First-principles data

With PBEsol, we obtain for a two-dimensional structure of ordered NbS1.5Te0.5 (uniaxial strain εxx = -0.8%, x ∥ shortest lattice vector) (remark: doubtful) a workfunction of 5.74 eV.

Calculations on a sheet of CrSe2 with LDA (remark: not the ground state) yield a workfunction of 5.35 eV.

With rSCAN, we obtain for a sheet of FeCoPI (+1% biaxial strain in its plane) (remark: doubtful) a workfunction of 3.14 eV.

With LDA, we obtain for a sheet of CuCl2 (-2.4% uniaxial strain in its plane, at right angles to a shortest lattice vector) (remark: doubtful) a workfunction of 6.77 eV.

With r2SCAN, we obtain for a two-dimensional structure of HfZrS2Te2 (uniaxial strain εyy = +1.5%, y in-plane and ⊥ shortest lattice vector) (remark: doubtful) a workfunction of 5.04 eV.

Calculations on a sheet of WMo2ReS8 (-2% uniaxial strain along a shortest lattice vector) with r2SCAN yield a workfunction of 4.15 eV.

With optB88-vdW, we obtain for a two-dimensional structure of ReMoTe4 a workfunction of 4.50 eV.

With r2SCAN, we obtain for a sheet of TiSnTeS3 (on the lattice of ZrSnTeS3) (remark: doubtful) a workfunction of 5.94 eV.

Calculations on a two-dimensional structure of Si5P with r2SCAN (remark: doubtful) yield a workfunction of 4.29 eV.

Calculations on a sheet of NbS2 (+2% uniaxial strain in its plane, at right angles to a shortest lattice vector) with PBEsol yield a workfunction of 5.35 eV.

Calculations on a sheet of SnGeBi4Se8 (+4% biaxial strain in its plane) with HSEsol (remark: doubtful: the run may have ended in a false, metastable or unconverged electronic or spin state) yield a workfunction of 6.13 eV.

Calculations on a two-dimensional structure of AgSbGa2S5 (in-plane εxx = εyy = +2%) with r2SCAN (remark: doubtful: the k-mesh, or the interpolation on it, may be too coarse) yield a workfunction of 4.02 eV.